Calculated properties

1. 4H-silicon carbide, nitrogen-on-carbon substitution, site 2b at 1/3 2/3 0.44: r²SCAN with HSE06 band edges (remark: further charges may be stable) E(+/0) - E_VBM 3.09 eV; vs experiment: SiC (4H, P63mc): defect level below the conduction band 70 meV, or 0.07 eV (for N, donor, approximate activation energy)
2. MnPt2Ag (space group P4/mmm): r2SCAN meta-GGA zz component of the Pt electric-field-gradient tensor in its principal axis system 11.0 ×10²¹ V/m², platinum electric field gradient (EFG) asymmetry parameter 0.03
3. CaLaIrCu (space group Amm2, #38), Ir-193 Moessbauer spectrometry: r2SCAN meta-GGA ΔEQ(Ir) -4.98 mm/s, zz component of the Ir electric-field-gradient tensor in its principal axis system -32.3 ×10²¹ V/m², iridium electric field gradient (EFG) asymmetry parameter 0.03
4. tavorite-type iron fluorosulfate (space group C2/c, #15), at 300 K: r²SCAN+U κ_lat 5.0 W/m·K, lattice thermal conductivity without isotope scattering 5.0 W/m·K, κL at 100 nm grain size 3.8 W/m·K, phonon thermal diffusivity Dph 2.1 mm²/s, mode-heat-capacity-weighted average anharmonic linewidth as a percentage of frequency 2.2
5. Sc2MgCo2 (space group Immm): r²SCAN with spin–orbit coupling local orbital moment on Co with [0.09 1 0] as the spin quantisation axis 0.055 μB, local orbital moment on Co with [1 −0.05 0] as the spin quantisation axis 0.048 μB
6. Au4Zn (space group I4/m, #87): r2SCAN meta-GGA zz component of the Au electric-field-gradient tensor in its principal axis system -4.80 ×10²¹ V/m², gold electric field gradient (EFG) asymmetry parameter 0.61, Au NQCC (absolute value) 63.5 MHz, highest-frequency Au NQR line 33.7 MHz
7. Mg2RhPt3Si4 (space group P-4m2): r2SCAN meta-GGA zz component of the Rh electric-field-gradient tensor in its principal axis system 2.12 ×10²¹ V/m²
8. ordered Hf0.75Ti0.25O2 (space group P-1, #2), interstitial hydrogen atom: DD-RSH-CAM zero-phonon line energy E_ZPL for capture of a hole by the defect with charge 0 3.96 eV, vertical emission energy for radiative hole capture by the 0 state 2.77 eV
9. ScZrMnSi2 (space group C2/m, #12): r2SCAN meta-GGA (remark: With all its spins parallel, the crystal lies 100 meV per spin above this order in r2SCAN, which is far more than in the model. So its spins don't follow the model, and none of these values can be relied on) Neel temperature 520 K, mean-field ordering temperature 738 K, Curie–Weiss temperature 499 K, bandwidth of spin-wave excitations 202 meV, maximum magnon velocity v_max 23 km/s
10. AuHf4N3 (space group P63/mmc, #194), Au-197 Moessbauer spectrometry: r2SCAN meta-GGA ΔEQ(Au) -5.53 mm/s, zz component of the Au electric-field-gradient tensor in its principal axis system -52.1 ×10²¹ V/m², gold electric field gradient (EFG) asymmetry parameter 0.00
11. ordered BaTe0.5Se1.5 (space group Immm, #71): HSE06 with spin–orbit coupling intrinsic Seebeck coefficient along the b axis at 300 K -1 μV/K
12. ScTiN (space group Pnma): r2SCAN meta-GGA zz component of the Sc electric-field-gradient tensor in its principal axis system 0.40 ×10²¹ V/m², scandium electric field gradient (EFG) asymmetry parameter 0.16, Sc NQCC (absolute value) 2.13 MHz, highest-frequency Sc NQR line 0.456 MHz, zz component of the Ti electric-field-gradient tensor in its principal axis system -0.97 ×10²¹ V/m², titanium electric field gradient (EFG) asymmetry parameter 0.90
13. YbSeO4 (space group Cmcm, #63): r2SCAN meta-GGA number of 4f electrons per ytterbium atom in filled states 13.8
14. La5AuIn4 (space group P4/mmm): r2SCAN meta-GGA zz component of the Au electric-field-gradient tensor in its principal axis system 5.29 ×10²¹ V/m², gold electric field gradient (EFG) asymmetry parameter 0.00, Au NQCC (absolute value) 69.9 MHz, highest-frequency Au NQR line 35.0 MHz
15. SbO(AsO4) (space group P212121, #19), arsenic on the antimony site, in the growth that favours it most: r²SCAN with HSE06 band edges midgap formation energy 0.33 eV
16. vanadium(V) oxide (space group Cc, #9), titanium-on-vanadium substitution, site 4a at 0.2 0.27 0.71, in the growth that favours it most: r²SCAN with HSE06 band edges defect formation energy at the valence band maximum (q = +2) -0.37 eV
17. BaAu2In (space group R-3m, #166): r2SCAN meta-GGA Au NQCC (absolute value) 333 MHz, highest-frequency Au NQR line 166 MHz
18. CeClF2 (space group Cmcm, #63): HSE06 hybrid DFT magnitude of the largest Ce magnetic moment within atomic spheres 0.95 μB
19. V2RuRh3 (space group P2/m, #10): r²SCAN with spin–orbit coupling magnetocrystalline anisotropy energy per unit volume 0.070 MJ/m³, MCA energy 0.018 meV per magnetic atom
20. Zn2Al2S5 (space group P21, #4): r2SCAN meta-GGA polaronic hole mass 2.7 m₀
21. Cd3O2S (space group Cc, #9), sulfur on the cadmium site, site 4a at 0 0.08 0, in the growth that favours it most: r²SCAN with HSE06 band edges (remark: further charges may be stable) midgap formation energy 0.81 eV
22. La3NiAu (space group C2/m, #12): r2SCAN meta-GGA Au NQCC (absolute value) 258 MHz, highest-frequency Au NQR line 136 MHz
23. NiRh2Se4 (space group C2/m, #12): r²SCAN with spin–orbit coupling μ_orb of Ni (spins ∥ [1 0 −4]) 0.059 μB, μ_orb of Rh (spins ∥ [1 0 −4]) 0.007 μB
24. Ni2Rh6Pt (space group C2/m, #12): r2SCAN meta-GGA nickel electric field gradient (EFG) asymmetry parameter 0.20, zz component of the Pt electric-field-gradient tensor in its principal axis system -3.95 ×10²¹ V/m², platinum electric field gradient (EFG) asymmetry parameter 0.74
25. AlSb(100) [F-43m] covered by SrTiN2(001) [P4/nmm]: r²SCAN+rVV10 W_sep 1.23 J m-2, shortest distance across the interface 1.85 Å
26. Ba2MnPt3Sb4 (space group P-4m2, #115): r²SCAN+rVV10 Mn NQCC (absolute value) 1.45 MHz, highest-frequency Mn NQR line 0.436 MHz
27. Zr3Fe2Zn3 (space group P-62m): r2SCAN meta-GGA Curie temperature 564 K, mean-field ordering temperature 917 K, Curie–Weiss temperature 917 K
28. CaMnSbO6 (space group P-31c, #163): HSE06 hybrid DFT computed E_gap 0.4 eV
29. Ba3Sn2S7 (space group P21/c, #14): r²SCAN+rVV10 and r²SCAN Fröhlich coupling constant α for holes 4.31, hole polaron binding energy 108 meV
30. tungsten ditelluride (space group P-6m2, #187): r²SCAN with spin–orbit coupling (remark: The undoped crystal's own electrons and holes change the coefficient by 10 μV/K or more up to 10¹⁹ per cm³ at 900 K, and the second set's often at heavier doping and lower temperature too. Those values hang on the gap, and on giving electrons and holes the same relaxation time. r2SCAN usually makes a gap too narrow) ratio of c-axis electrical conductivity to relaxation time at 600 K without doping 0.00062 ×10¹⁸ per Ω m s
31. BaNb2O3(PO4)2 (space group R-3c), electrons: r²SCAN with spin–orbit coupling S at carrier concentration 1e+18 cm⁻³ and T = 300 K -742 μV/K, S at carrier concentration 1e+19 cm⁻³ and T = 300 K -545 μV/K, S at carrier concentration 1e+20 cm⁻³ and T = 300 K -352 μV/K, S at carrier concentration 1e+21 cm⁻³ and T = 300 K -177 μV/K
32. NaFeV2O7 (space group C2): r²SCAN with spin–orbit coupling magnetocrystalline anisotropy energy per unit volume 0.0051 MJ/m³, MCA energy 0.0045 meV per magnetic atom